With optB88-vdW on rev-vdW-DF2 geometries, we obtain for an ordered monolayer of the carboxylic acid C7H5F9O2 (R-COOH → RCOO* + ½ H2, R = 1H,1H,2H,2H-perfluorohexyl) on pristine Rh(111) (3.22 molecules/nm², 2 per cell) (remark: not checked against measurements) a reaction energy per molecule (from the uncoated surface and the gas, negative if favourable) of -1.58 eV.

With rev-vdW-DF2, we obtain for an ordered monolayer of the thiol C11H25NS (R-SH → RS* + ½ H2, R = 11-aminoundecyl) on pristine Al(111) (4.15 molecules/nm², 2 per cell) (remark: not checked against measurements; a thicker slab binds a little more weakly) a reaction energy per molecule (from the uncoated surface and the gas, negative if favourable) of -2.15 eV and a reaction energy per area (from the uncoated surface and the gas, negative if favourable) of -8.9 eV/nm².

Calculations on an ordered monolayer of the carboxylic acid C11H5F17O2 (R-COOH → RCOO* + H*, R = 1H,1H,2H,2H-perfluorodecyl, H* on a surface anion) on bare (001)-oriented monoclinic ZrO2 surface (1.86 molecules/nm², 1 per cell) with r2SCAN+rVV10 on rev-vdW-DF2 geometries (remark: not checked against measurements; the surface may rebuild to a lower form; includes a rearrangement of the surface) yield a reaction energy per molecule (from the uncoated surface and the gas, negative if favourable) of -3.72 eV.

Calculations on an ordered monolayer of the phosphonic acid C7H9O3P (R-PO(OH)2 → RPO3H* + H*, R = benzyl, H* on a surface anion) on bare anatase TiO2(101) (3.45 molecules per nm², 2 per cell) with optB88-vdW on rev-vdW-DF2 geometries (remark: not checked against measurements) yield a reaction energy per molecule (from the uncoated surface and the gas, negative if favourable) of -2.76 eV.

With r2SCAN+rVV10 on rev-vdW-DF2 geometries, we obtain for an ordered monolayer of the phosphonic acid C18H39O3P (R-PO(OH)2 → RPO3* + H2, R = octadecyl) on pristine Pt(111) (3.75 molecules/nm², 1 per cell) (remark: not checked against measurements) a reaction energy per molecule (from the uncoated surface and the gas, negative if favourable) of -1.46 eV and a work function of the uncoated surface of 5.84 eV.

With BEEF-vdW on rev-vdW-DF2 geometries, we obtain for an ordered monolayer of the alcohol C8H18O (R-OH → RO* + H*, R = octyl, H* on a surface anion) on bare hexagonal La2O3(0001) (3.74 molecules per nm², 2 per cell) (remark: not checked against measurements; includes a rearrangement of the surface) a reaction energy per molecule (from the uncoated surface and the gas, negative if favourable) of -1.27 eV.

Calculations on an ordered monolayer of the thiol C7H8S (R-SH → RS* + ½ H2, R = benzyl) on bare Ir(111) (4.49 molecules per nm², 2 per cell) with optB88-vdW on rev-vdW-DF2 geometries (remark: not checked against measurements; a thicker slab probably binds a little more strongly) yield a reaction energy per molecule (from the uncoated surface and the gas, negative if favourable) of -2.09 eV.

Calculations on an ordered monolayer of the phosphonic acid C12H24F3O3P (R-PO(OH)2 → RPO3H* + H*, R = 12,12,12-trifluorododecyl, H* on a surface anion) on bare SnO2(110) in the rutile structure (2.33 molecules/nm², 1 per cell) with r2SCAN+rVV10 on rev-vdW-DF2 geometries (remark: not checked against measurements; sensitive to the slab's thickness; protons moved, so the layer isn't quite the equation's product) yield a reaction energy per molecule (from the uncoated surface and the gas, negative if favourable) of -5.19 eV.

Calculations on an ordered monolayer of the aminosilane C11H19NSi (O-H* + R-SiMe2(NMe2) → O-SiMe2R* + HNMe2, R = benzyl) on 4H-SiC(0001), with one OH on each top Si atom (2.44 molecules per nm², 1 per cell) with rev-vdW-DF2 (remark: not checked against measurements; on the hexagonally stacked one of this polytype's two terraces) yield a reaction energy per molecule (from the uncoated surface and the gas, negative if favourable) of -0.37 eV and a reaction energy per area (from the uncoated surface and the gas, negative if favourable) of -0.9 eV/nm².

Calculations on an ordered monolayer of the carboxylic acid C5H10O2 (R-COOH → RCOO* + ½ H2, R = butyl) on pristine Cu(110) (3.72 molecules/nm², 1 per cell) with rev-vdW-DF2 (remark: not checked against measurements; a thicker slab binds a little more weakly) yield a reaction energy per molecule (from the uncoated surface and the gas, negative if favourable) of -1.40 eV and a reaction energy per area (from the uncoated surface and the gas, negative if favourable) of -5.2 eV/nm².

Calculations on an ordered monolayer of the thiol C10H5F17S (R-SH → RS* + H*, R = 1H,1H,2H,2H-perfluorodecyl, H* on a surface anion) on clean β-Ga2O3(010) slab (1.46 molecules/nm², 1 per cell) with r2SCAN+rVV10 on rev-vdW-DF2 geometries (remark: not checked against measurements; the uncoated surface has a lower, rebuilt form) yield a reaction energy per molecule (from the uncoated surface and the gas, negative if favourable) of -3.93 eV.

With r2SCAN+rVV10 on rev-vdW-DF2 geometries, we obtain for an ordered monolayer of the amine C12H27N (R-NH2 → RNH2*, R = dodecyl) on pristine GaN(10-10) (4.06 molecules/nm², 2 per cell) (remark: not checked against measurements; protons moved, so the layer isn't quite the equation's product) a reaction energy per molecule (from the uncoated surface and the gas, negative if favourable) of -3.00 eV.

With optB88-vdW on rev-vdW-DF2 geometries, we obtain for an ordered monolayer of the carboxylic acid C12H25NO2 (R-COOH → RCOO* + H*, R = 11-aminoundecyl, H* on a surface anion) on pristine Cu2O(111) (3.23 molecules/nm², 1 per cell) (remark: not checked against measurements; a non-stoichiometric surface may be more stable; protons moved, so the layer isn't quite the equation's product; includes a rearrangement of the surface) a reaction energy per molecule (from the uncoated surface and the gas, negative if favourable) of -2.86 eV.

With r2SCAN+rVV10 on rev-vdW-DF2 geometries, we obtain for an ordered monolayer of the aminosilane C8H21NSi (O-H* + R-SiMe2(NMe2) → O-SiMe2R* + HNMe2, R = butyl) on hydroxylated alpha-Al2O3(1-102), 4.1 terminal OH nm⁻² and 4.1 bridging OH nm⁻² (2.74 molecules/nm², 2 per cell) (remark: not checked against measurements) a reaction energy per molecule (from the uncoated surface and the gas, negative if favourable) of -1.16 eV.

With optB88-vdW on rev-vdW-DF2 geometries, we obtain for an ordered monolayer of the phosphonic acid C10H6F17O3P (R-PO(OH)2 → RPO3* + H2, R = 1H,1H,2H,2H-perfluorodecyl) on pristine Ag(111) (3.47 molecules/nm², 1 per cell) (remark: not checked against measurements) a reaction energy per molecule (from the uncoated surface and the gas, negative if favourable) of -1.22 eV.

Calculations on an ordered monolayer of the thiol C12H26S (R-SH → RS* + ½ H2, R = dodecyl) on pristine Ru(10-10) (4.36 molecules/nm², 1 per cell) with rev-vdW-DF2 (remark: not checked against measurements) yield a reaction energy per molecule (from the uncoated surface and the gas, negative if favourable) of -3.35 eV, a reaction energy per area (from the uncoated surface and the gas, negative if favourable) of -14.6 eV/nm² and a work function of the uncoated surface of 5.04 eV.